Q: What does DFT-PBEsol give for Cs$_2$ScTlCl$_6$ (space group Fm-3m)?
A: The a-axis length is 10.93 angstrom, the ρ is 3.708 g cm⁻³, the average nearest-neighbor distance is 2.800 angstrom and the mean interatomic distance between cesium and its 12 nearest neighbouring atoms is 3.872 angstrom.

Task: estimate the DFT-PBE result for CoCu$_3$Sn$_4$ (space group P-3m1).
Answer: DOS within ~0.2 eV of E$_F$ 0.407 states/eV per atom

Task: estimate the DFT-PBEsol result for the (010) surface of PdPt5Ge3 (space group Amm2) (5.9 Å film).
Answer: work function Φ 5.13 eV

Q: What does PET-MAD-S 1.6+D3(BJ) (machine-learned potential) give for Al4B4N4Sb3As (space group P-6m2)?
A: The heat of formation is 0.12 eV per atom.